compound, symmetry, method, remark, result
D019 SnTi3, -, DFT (LDA), -, density of states within about 0.2 eV of the Fermi level 1.041 states/eV per atom
ErAl2, Fd-3m, DFT-PBE, doubtful, density of states within about 0.2 eV of the Fermi level 1.943 states/eV per atom; spin polarisation near the Fermi level -70.68 %